Computed values

Formula; Symmetry; Theory; Remark; Result; measured
trigonal Hg₇MgS₄Se₄; P3m1; PET-OMat-S (machine-learned potential); -; "shear modulus (Hill average) 15.05 GPa; Young's modulus (Hill average) 40.58 GPa; elastic constant C11 64.54 GPa; elastic constant C12 36.29 GPa; elastic constant C13 30.85 GPa; elastic constant C33 75.63 GPa"; -
tetragonal AsBr₂ClPb₃; P4/mmm; GGA-PBEsol; doubtful: differences from other cells or methods may come from unequal k-meshes, smearings or other settings; "shear modulus (Hill average) 18.95 GPa; Young's modulus (Hill average) 49.04 GPa; elastic constant C11 101.2 GPa; elastic constant C12 10.34 GPa; elastic constant C13 7.62 GPa; elastic constant C33 102.9 GPa"; -
hexagonal AsC₂SeZr₄; P6̄m2; MACE-MPA-0 (machine-learned potential); -; "shear modulus (Hill average) 84.83 GPa; Young's modulus (Hill average) 213.8 GPa; elastic constant C11 247.9 GPa; elastic constant C12 79.46 GPa; elastic constant C13 108.5 GPa; elastic constant C33 251.8 GPa"; -
CaC2-type BaO₂; -; GGA-PBEsol; -; "shear modulus (Hill average) 39.20 GPa; Young's modulus (Hill average) 101.0 GPa; elastic constant C11 139.4 GPa; elastic constant C12 71.55 GPa; elastic constant C13 36.80 GPa"; -
orthorhombic Ir₅Ni₃; Cmmm; SevenNet-0 (machine-learned potential); -; "shear modulus (Hill average) 80.79 GPa; Young's modulus (Hill average) 222.4 GPa; Poisson's ratio (Hill average) 0.376; longitudinal speed of sound in a polycrystal 4.788 km/s; transverse speed of sound in a polycrystal 2.131 km/s; elastic Debye temperature 302.4 K"; -
hexagonal Ir₇Mo; P6̄m2; PET-OMat-S (machine-learned potential); -; "shear modulus (Hill average) 153.9 GPa; Young's modulus (Hill average) 399.3 GPa; elastic constant C11 564.4 GPa; elastic constant C12 205.1 GPa; elastic constant C13 199.3 GPa; elastic constant C33 614.5 GPa"; -
2H-S₂W; -; GFN1-xTB (tight binding); doubtful: it relaxed to a cell whose proportions differ from the given one's by over 8%; "shear modulus (Hill average) 36.85 GPa; Young's modulus (Hill average) 92.58 GPa; elastic constant C11 204.7 GPa; elastic constant C12 39.99 GPa; elastic constant C13 15.18 GPa"; S2W (P63/mmc): Young's modulus 302.4 GPa (monolayer)
monoclinic Mg₃N₄SiSr; Cm; r2SCAN meta-GGA; -; "shear modulus (Hill average) 79.87 GPa; Young's modulus (Hill average) 196.8 GPa; Poisson's ratio (Hill average) 0.232; longitudinal speed of sound in a polycrystal 7.978 km/s; transverse speed of sound in a polycrystal 4.711 km/s"; -